First-principles data

According to GGA-PBE, ordered Mo0.5W0.5O3 (P4mm) (-0.8% biaxial strain in the (001) plane) has an energy relative to the unstrained structure of 2.243 meV per atom and a half-trace of the in-plane stress tensor (compression negative) of -2.947 GPa.
According to GGA-PBEsol, TaW3C2 (P63/mmc) (at 8 GPa) has a DOS near EF (about ±0.4 eV) of 0.657 states/eV per atom.
According to GGA-PBEsol, NiAs2O6 (P-31m) has a compression modulus of 172 GPa.
According to DFT-LDA, a 2D form of TiSnS3Se (+2% biaxial strain in its plane) has a work function of 6.21 eV.
At the GGA-PBE level, LaEuAl8 (Cmmm) shows an average volume per atom of 21.3 Å3/atom.
According to r²SCAN, Hf2ZrGeO8 (R3m) has a calculated min. direct gap of 2.807 eV.
According to SevenNet-0 (machine-learned potential), Sr2ZrNbO6 (P4/mmm) has a Hill-averaged shear modulus GH of 71.49 GPa, a VRH Young's modulus of 186.2 GPa, an elastic modulus C11 of 301.9 GPa, an elastic modulus C12 of 80.86 GPa, an elastic modulus C13 of 85.95 GPa and an elastic modulus C33 of 304.0 GPa.
According to PBE0, CsCl-type CsH has a calculated min. direct gap of 4.325 eV. Measurements on CsH (Fm-3m) find a band gap of 4.4 eV (at zero pressure).
At the r²SCAN level, ZrS (P63/mmc) shows a formation energy from the elements of -1.78 eV/atom.
According to GGA-PBEsol, CaMoO3 (Cmcm) has a calculated VBM–CBM gap of 0.00 eV.
At the GGA-PBEsol level, NbMnCoIn (F-43m) shows a ρ_calc of 9.492 g cm⁻³, a mean nearest-neighbor separation of 2.634 Å, a lattice constant a of 6.082 Å and an In-site bond length averaged over the 8 nearest neighbours of 2.634 Å.
At the AM05 level, Ag3PS3 (R3c) (remark: doubtful: it includes the strain energy of another functional's geometry) shows a formation energy from the elements of -0.05 eV/atom.